Computed values

r²SCAN+D3(BJ) run on Li6Br2I3Cl [P1] (remark: doubtful) finished: hole mass (harmonic mean over directions) = 1.274 m_e
r²SCAN run on GaIn4P4As [#44] finished: hole mass (harmonic mean over directions) = 0.162 m_e
GGA-PBEsol run on SrSnF6 [Fm-3m] (remark: doubtful) finished: hole mass (harmonic mean over directions) = 5.798 m_e
GGA-PBEsol run on KAlSi [P63/mmc] finished: hole mass (harmonic mean over directions) = 0.236 m_e, shear modulus (Hill average) = 24.55 GPa, Young's modulus (Hill average) = 59.61 GPa, elastic constant C11 = 114.3 GPa, elastic constant C12 = 35.22 GPa
r²SCAN+rVV10 run on ordered In0.2Ga0.8Sb [#82] finished: hole mass (harmonic mean over directions) = 0.058 m_e
mBJ run on Ta2BaO6 [#162] finished: hole mass (harmonic mean over directions) = 1.305 m_e
LDA run on GaCuTeSe [#9] (remark: doubtful: the gap is so narrow that the bands may be inverted) finished: hole mass (harmonic mean over directions) = 0.095 m_e
N12 run on CsRbSc2O4 [P-6m2] finished: hole mass (harmonic mean over directions) = 1.534 m_e
GGA-PBEsol run on RbNaSe [#129] (remark: doubtful) finished: hole mass (harmonic mean over directions) = 1.406 m_e
LDA run on CdAlBiTe [R3m] (remark: doubtful: the gap is so narrow that the bands may be inverted) finished: hole mass (harmonic mean over directions) = 0.046 m_e
WC run on KHI2 [#166] finished: hole mass (harmonic mean over directions) = 1.103 m_e
TASK run on Ag2BaSiSe2Te2 [#5] finished: hole mass (harmonic mean over directions) = 0.402 m_e
r²SCAN+D3(BJ) run on ordered In0.5Al0.5Cl3 [#5] finished: hole mass (harmonic mean over directions) = 2.142 m_e
PBEsol+D3(BJ) run on Pb2BaBr5Cl [#8] (remark: doubtful) finished: hole mass (harmonic mean over directions) = 3.278 m_e
PBEsol+D3(BJ) run on AgCa2LiI6 [#146] (remark: doubtful) finished: hole mass (harmonic mean over directions) = 1.587 m_e
HSEsol+SOC run on ordered Sr0.8Ca0.2O [#87] finished: hole mass (harmonic mean over directions) = 0.867 m_e
r²SCAN run on Nb2Ba2O7 [#12] finished: hole mass (harmonic mean over directions) = 2.764 m_e
r²SCAN run on TiBaN2 [#129] (remark: doubtful: two programs disagree under PBEsol) finished: hole mass (harmonic mean over directions) = 0.844 m_e
r²SCAN run on CsGeTeS2 [#1] (remark: doubtful) finished: hole mass (harmonic mean over directions) = 0.713 m_e
PBEsol+U run on ZnSr2O2ClBr [#107] finished: hole mass (harmonic mean over directions) = 0.803 m_e
SCAN+rVV10 run on CdZnSi2Sb4 [I-4] finished: hole mass (harmonic mean over directions) = 0.096 m_e
GGA-PBEsol run on CuLi2P [#216] finished: hole mass (harmonic mean over directions) = 0.235 m_e, shear modulus (Hill average) = 54.39 GPa, Young's modulus (Hill average) = 132.6 GPa, elastic constant C11 = 116.5 GPa, elastic constant C12 = 59.66 GPa, elastic constant C44 = 83.87 GPa
optB86b-vdW run on Al6P2As3Sb [P3m1] finished: hole mass (harmonic mean over directions) = 0.287 m_e
mTASK run on InRbO2 [#160] (remark: doubtful) finished: hole mass (harmonic mean over directions) = 1.966 m_e